Calculated properties

DFT-PBEsol gives HfCrAs4 [Cm, No. 8] an average distance from the Cr site to its 11 nearest neighbors of 2.735 Å.